First-principles data

We ran ωB97M-V/SMD//B3LYP-D4 on the second transition state in the aqueous cleavage of the Si-Si bond of SiH-Si across the dimer of a nine-atom cage cut from Si(100) and capped with H (a cluster model of silicon) by HF (3 further explicit waters, etchant at 1 mol/L, direct path with no adduct; at this point: H transfer) and found that its intrinsic atomic orbital partial charge on the central silicon atom is 0.72 e and its IAO charge q(Si) of the leaving atom is -0.30 e.
When the fourth transition state in the aqueous cleavage of the Si-Si bond of SiH2(OH)-SiF3 (a cluster model of silicon) by F⁻ (3 further explicit waters, etchant at 1 mol/L, associative path; at this point: Si-O forms and H transfer) is calculated with ωB97M-V/SMD//B3LYP-D4, the intrinsic atomic orbital partial charge on the central silicon atom is 1.40 e and the IAO charge q(Si) of the leaving atom is 1.37 e.
When the TS3 structure on the Si–Ge cleavage pathway of SiH2(OH)-Ge(SiH3)3 (a molecular model of SiGe) reacting with HF in water (3 further explicit waters, etchant at 1 mol/L, associative path; at this point: H transfer) is calculated with ωB97M-V/SMD//B3LYP-D4, the intrinsic atomic orbital partial charge on the central silicon atom is 1.45 e and the IAO charge q(Ge) of the leaving atom is -0.47 e.
When the third transition state in the aqueous cleavage of the Si-Si bond of Si(SiH3)2(OH)-SiH3 (a cluster model of silicon) by HF (4 further explicit waters, etchant at 1 mol/L, associative path; at this point: H transfer) is calculated with ωB97M-V/SMD//B3LYP-D4, the intrinsic atomic orbital partial charge on the central silicon atom is 1.07 e and the IAO charge q(Si) of the leaving atom is -0.07 e.
When the Si(OH)3-GeH3 cluster model of SiGe in the second intermediate state of silicon–germanium bond scission by HF2⁻ in water (3 further explicit waters, etchant at 1 mol/L, associative path; at this point: with the bond broken and a new group on the center) is calculated with ωB97M-V/SMD//B3LYP-D4, the intrinsic atomic orbital partial charge on the central silicon atom is 1.99 e, the IAO charge q(Ge) of the leaving atom is -0.33 e and the new-bond Si–F Wiberg index is 0.62.
We ran ωB97M-V/SMD//B3LYP-D4 on the third transition state in the aqueous cleavage of the Si-Si bond of Si(SiH3)(CH3)(OH)-SiH3 (a cluster model of silicon with carbon) by OH⁻ (3 further explicit waters, etchant at 1 mol/L, associative path; at this point: H transfer) and found that its intrinsic atomic orbital partial charge on the central silicon atom is 1.41 e and its IAO charge q(Si) of the leaving atom is -0.01 e.
We ran ωB97M-V/SMD//B3LYP-D4 on the third transition state in the aqueous cleavage of the Si-Si bond of SiH2(OH)-SiH2PH2 (a cluster model of phosphorus-doped silicon) by F⁻ (3 further explicit waters, etchant at 1 mol/L, associative path; at this point: H transfer) and found that its intrinsic atomic orbital partial charge on the central silicon atom is 1.41 e and its IAO charge q(Si) of the leaving atom is -0.01 e.
When the third transition state in the aqueous cleavage of the Si-Si bond of SiH(OH)-SiH2 in the ring SiH(OH)(SiH2)3 (a cluster model of amorphous silicon) by HF (3 further explicit waters, etchant at 1 mol/L, associative path; at this point: H transfer) is calculated with ωB97M-V/SMD//B3LYP-D4, the intrinsic atomic orbital partial charge on the central silicon atom is 1.26 e and the IAO charge q(Si) of the leaving atom is -0.18 e.
When the second transition state in the aqueous cleavage of the Si-Si bond of Si(OH)-Si under the dimer of a nine-atom cage cut from Si(100) and capped with H (a cluster model of silicon) by water (3 further explicit waters, in pure water, direct path with no adduct; at this point: 2 H transfers) is calculated with ωB97M-V/SMD//B3LYP-D4, the intrinsic atomic orbital partial charge on the central silicon atom is 1.12 e and the IAO charge q(Si) of the leaving atom is -0.13 e.
When the second intermediate in the aqueous cleavage of the Si-Ge bond of SiH2(GeH3)-GeH3 (a cluster model of SiGe) by F⁻ with NH4⁺ (3 further explicit waters, etchant at 1 mol/L, its parts already together, direct path with no adduct; at this point: with the bond broken and a new group on the center) is calculated with ωB97M-V/SMD//B3LYP-D4, the intrinsic atomic orbital partial charge on the central silicon atom is 0.93 e and the IAO charge q(Ge) of the leaving atom is -0.41 e.
When the intermediate in the aqueous cleavage of the Si-Ge bond of Si(SiH3)2(OH)-GeH3 (a cluster model of SiGe) by water (3 further explicit waters, in pure water, direct path with no adduct; at this point: with the bond broken and a new group on the center) is calculated with ωB97M-V/SMD//B3LYP-D4, the intrinsic atomic orbital partial charge on the central silicon atom is 1.02 e and the IAO charge q(Ge) of the leaving atom is -0.34 e.
We ran ωB97M-V/SMD//B3LYP-D4 on the second intermediate in the aqueous cleavage of the Si-Si bond of Si(OSiH3)2(SiH3)-SiH3 (a cluster model of silicon under its native oxide) by OH⁻ (3 further explicit waters, etchant at 1 mol/L, associative path; at this point: with the bond broken and a new group on the center) and found that its intrinsic atomic orbital partial charge on the central silicon atom is 1.52 e and its IAO charge q(Si) of the leaving atom is -0.31 e.
We ran ωB97M-V/SMD//B3LYP-D4 on the second transition state in the aqueous cleavage of the Si-Br bond of SiH2(SiH3)-Br (a cluster model of silicon after a halogen's etch) by HF2⁻ (3 further explicit waters, etchant at 1 mol/L, associative path; at this point: Si-O forms and Si-Br breaks) and found that its intrinsic atomic orbital partial charge on the central silicon atom is 0.88 e, its IAO charge q(Br) of the leaving atom is -0.89 e and its Wiberg bond order of the Si–O bond being formed is 0.04.
When the second intermediate in the aqueous cleavage of the Si-C bond of Si(OH)3-CH2SiH3 (a cluster model of SiC or SiCO) by acid hydrolysis with H3O⁺ (1 further explicit water, etchant at 1 mol/L, dissociative path; at this point: with the bond broken and nothing in its place) is calculated with ωB97M-V/SMD//B3LYP-D4, the intrinsic atomic orbital partial charge on the central silicon atom is 1.93 e and the IAO charge q(C) of the leaving atom is -0.89 e.
When the second transition state in the aqueous cleavage of the Si-Si bond of SiH2(SiH3)-SiH3 (a cluster model of silicon) by water (helped by F⁻) (3 further explicit waters, etchant at 1 mol/L, direct path with no adduct; at this point: H transfer) is calculated with ωB97M-V/SMD//B3LYP-D4, the intrinsic atomic orbital partial charge on the central silicon atom is 0.83 e and the IAO charge q(Si) of the leaving atom is -0.05 e.
We ran ωB97M-V/SMD//B3LYP-D4 on the second intermediate in the aqueous oxidation of the Si-Sb bond of SiH2(OH)-SbH2 (a cluster model of antimony-doped silicon) by H2O2 (3 further explicit waters, etchant at 1 mol/L, multistep oxidation; at this point: with the bond broken and a new group on the center) and found that its intrinsic atomic orbital partial charge on the central silicon atom is 1.37 e and its IAO charge q(Sb) of the leaving atom is -0.48 e.
When the second intermediate in the aqueous cleavage of the Si-Ge bond of SiH2(OH)-GeH3 (a cluster model of SiGe) by F⁻ (3 further explicit waters, etchant at 1 mol/L, associative path; at this point: with the bond broken and a new group on the center) is calculated with ωB97M-V/SMD//B3LYP-D4, the intrinsic atomic orbital partial charge on the central silicon atom is 1.44 e, the IAO charge q(Ge) of the leaving atom is -0.40 e and the new-bond Si–F Wiberg index is 0.58.
We ran ωB97M-V/SMD//B3LYP-D4 on the second intermediate in the aqueous cleavage of the Si-Si bond of SiH2-SiH2 in the ring SiH2(SiH2)3 (a cluster model of amorphous silicon) by F⁻ (3 further explicit waters, etchant at 1 mol/L, associative path; at this point: with the bond broken and a new group on the center) and found that its intrinsic atomic orbital partial charge on the central silicon atom is 0.89 e, its IAO charge q(Si) of the leaving atom is -0.37 e and its new-bond Si–F Wiberg index is 0.53.
We ran ωB97M-V/SMD//B3LYP-D4 on the third transition state in the aqueous cleavage of the Si-Si bond of SiH2(SiH3)-SiH3 (a cluster model of silicon) by HF2⁻ (3 further explicit waters, etchant at 1 mol/L, associative path; at this point: Si-F forms and H transfer) and found that its intrinsic atomic orbital partial charge on the central silicon atom is 0.91 e, its IAO charge q(Si) of the leaving atom is -0.28 e and its Wiberg bond order of the Si–F bond being formed is 0.14.
When the fourth transition state in the aqueous cleavage of the Si-N bond of SiF3-N(SiH3)2 (a cluster model of silicon nitride) by HF (3 further explicit waters, etchant at 1 mol/L, associative path; at this point: Si-N breaks) is calculated with ωB97M-V/SMD//B3LYP-D4, the intrinsic atomic orbital partial charge on the central silicon atom is 2.07 e and the IAO charge q(N) of the leaving atom is -1.18 e.
We ran ωB97M-V/SMD//B3LYP-D4 on transition state 2 for aqueous-phase rupture of the Si–Sn bond by H₂O in a SiH2(OH)-SnH3 cluster representing SiGeSn (3 further explicit waters, in pure water, direct path with no adduct; at this point: H transfer) and found that its intrinsic atomic orbital partial charge on the central silicon atom is 1.39 e and its IAO charge q(Sn) of the leaving atom is 0.14 e.
When the third intermediate in the aqueous cleavage of the Si-Ge bond of SiH(GeH3)(OH)-GeH3 (a cluster model of SiGe) by HF2⁻ (3 further explicit waters, etchant at 1 mol/L, associative path; at this point: with the bond broken and a new group on the center) is calculated with ωB97M-V/SMD//B3LYP-D4, the intrinsic atomic orbital partial charge on the central silicon atom is 1.36 e and the IAO charge q(Ge) of the leaving atom is -0.39 e.
We ran ωB97M-V/SMD//B3LYP-D4 on the third intermediate in the aqueous cleavage of the Si-Ge bond of SiHF2-GeH3 (a cluster model of SiGe) by HF2⁻ (3 further explicit waters, etchant at 1 mol/L, associative path; at this point: with the bond broken and a new group on the center) and found that its intrinsic atomic orbital partial charge on the central silicon atom is 1.81 e and its IAO charge q(Ge) of the leaving atom is -0.32 e.
When the third intermediate in the aqueous cleavage of the Si-C bond of Si(CH2SiH3)2(OH)-CH2SiH3 (a cluster model of SiC or SiCO) by acid hydrolysis with H3O⁺ (3 further explicit waters, etchant at 1 mol/L, dissociative path; at this point: with the bond broken and nothing in its place) is calculated with ωB97M-V/SMD//B3LYP-D4, the intrinsic atomic orbital partial charge on the central silicon atom is 1.64 e and the IAO charge q(C) of the leaving atom is -0.89 e.